a-InGaZnO4 at a low density of 5.53 g/cm³, O atom (bonded to 1 In and 2 Ga; 2.11 Å from the defect) at interstitial H (charge +1; as a hydroxyl; nearest metals In at 2.6 Å, In at 2.6 Å, Zn at 2.8 Å, Ga at 3.0 Å and Ga at 3.0 Å) by HSE06 on r2SCAN geometries (remark: such values missed their lab check; a learned potential made the glass) => quadrupole coupling C_Q of ¹⁷O 4.60 MHz